Ca2Pt4AlSn3 (P-4m2)
functional: DFT (r2SCAN)
spectral extent of optical hyperbolicity: 0.00 eV
mean imaginary dielectric constant ε₂ due to interband transitions at wavelengths of 800 to 2500 nm: 41

Y5MgAu6 (Immm)
functional: DFT (r2SCAN)
spectral extent of optical hyperbolicity: 0.00 eV
mean imaginary dielectric constant ε₂ due to interband transitions at wavelengths of 800 to 2500 nm: 31

Sr2MgGa3 (Fmmm)
functional: DFT (r2SCAN)
spectral extent of optical hyperbolicity: 0.00 eV
mean imaginary dielectric constant ε₂ due to interband transitions at wavelengths of 800 to 2500 nm: 33

Cu5Zn7 (C2/m)
functional: DFT (r2SCAN)
spectral extent of optical hyperbolicity: 0.00 eV
mean imaginary dielectric constant ε₂ due to interband transitions at wavelengths of 800 to 2500 nm: 32

Sc2IrPtGa4 (Amm2)
functional: DFT (r2SCAN)
spectral extent of optical hyperbolicity: 0.00 eV
mean imaginary dielectric constant ε₂ due to interband transitions at wavelengths of 800 to 2500 nm: 27

BaAgGa11 (C2/m)
functional: DFT (r2SCAN)
spectral extent of optical hyperbolicity: 0.00 eV
mean imaginary dielectric constant ε₂ due to interband transitions at wavelengths of 800 to 2500 nm: 90

PtCu2Zn (Pmmn)
functional: DFT (r2SCAN)
spectral extent of optical hyperbolicity: 0.00 eV
mean imaginary dielectric constant ε₂ due to interband transitions at wavelengths of 800 to 2500 nm: 34

Sc4MgPd5 (P4/mmm)
functional: DFT (r2SCAN)
spectral extent of optical hyperbolicity: 0.00 eV
mean imaginary dielectric constant ε₂ due to interband transitions at wavelengths of 800 to 2500 nm: 19

MnAuZn2 (I4/mmm)
functional: DFT (r2SCAN)
spectral extent of optical hyperbolicity: 0.00 eV
mean imaginary dielectric constant ε₂ due to interband transitions at wavelengths of 800 to 2500 nm: 13

Y3Mg2Pd4 (C2/m)
functional: DFT (r2SCAN)
spectral extent of optical hyperbolicity: 0.00 eV
mean imaginary dielectric constant ε₂ due to interband transitions at wavelengths of 800 to 2500 nm: 40

Sc4Mg3Ni (P4/mmm)
functional: DFT (r2SCAN)
spectral extent of optical hyperbolicity: 0.00 eV
mean imaginary dielectric constant ε₂ due to interband transitions at wavelengths of 800 to 2500 nm: 32

CuZn4 (Cm)
functional: DFT (r2SCAN)
spectral extent of optical hyperbolicity: 0.00 eV
mean imaginary dielectric constant ε₂ due to interband transitions at wavelengths of 800 to 2500 nm: 35

Mg3Pd3Ga8 (Immm)
functional: DFT (r2SCAN)
spectral extent of optical hyperbolicity: 0.00 eV
mean imaginary dielectric constant ε₂ due to interband transitions at wavelengths of 800 to 2500 nm: 45

YScZn4 (Immm)
functional: DFT (r2SCAN)
spectral extent of optical hyperbolicity: 0.00 eV
mean imaginary dielectric constant ε₂ due to interband transitions at wavelengths of 800 to 2500 nm: 27

CaRuO3 (Pnma)
functional: DFT (r2SCAN)
spectral extent of optical hyperbolicity: 0.00 eV
mean imaginary dielectric constant ε₂ due to interband transitions at wavelengths of 800 to 2500 nm: 5.1

SrRh2SnBi (P4/nmm)
functional: DFT (r2SCAN)
spectral extent of optical hyperbolicity: 0.00 eV
mean imaginary dielectric constant ε₂ due to interband transitions at wavelengths of 800 to 2500 nm: 32

Ni3In2Sn (P6/mmm)
functional: DFT (r2SCAN)
spectral extent of optical hyperbolicity: 0.00 eV
mean imaginary dielectric constant ε₂ due to interband transitions at wavelengths of 800 to 2500 nm: 30

Hf4C2SbAs (P-6m2)
functional: DFT (r2SCAN)
spectral extent of optical hyperbolicity: 0.00 eV
mean imaginary dielectric constant ε₂ due to interband transitions at wavelengths of 800 to 2500 nm: 36

La3In2Sn (P-3m1)
functional: DFT (r2SCAN)
spectral extent of optical hyperbolicity: 0.00 eV
mean imaginary dielectric constant ε₂ due to interband transitions at wavelengths of 800 to 2500 nm: 42

Ba2Pd2Ga (Immm)
functional: DFT (r2SCAN)
spectral extent of optical hyperbolicity: 0.00 eV
mean imaginary dielectric constant ε₂ due to interband transitions at wavelengths of 800 to 2500 nm: 32

ScPd2In7 (I4/mmm)
functional: DFT (r2SCAN)
spectral extent of optical hyperbolicity: 0.00 eV
mean imaginary dielectric constant ε₂ due to interband transitions at wavelengths of 800 to 2500 nm: 40

La2Cu4Ga3Sn (P-4m2)
functional: DFT (r2SCAN)
spectral extent of optical hyperbolicity: 0.00 eV
mean imaginary dielectric constant ε₂ due to interband transitions at wavelengths of 800 to 2500 nm: 31

BaCu2Ga5 (Immm)
functional: DFT (r2SCAN)
spectral extent of optical hyperbolicity: 0.00 eV
mean imaginary dielectric constant ε₂ due to interband transitions at wavelengths of 800 to 2500 nm: 44

MgAu4Zn2Sn (R-3m)
functional: DFT (r2SCAN)
spectral extent of optical hyperbolicity: 0.00 eV
mean imaginary dielectric constant ε₂ due to interband transitions at wavelengths of 800 to 2500 nm: 49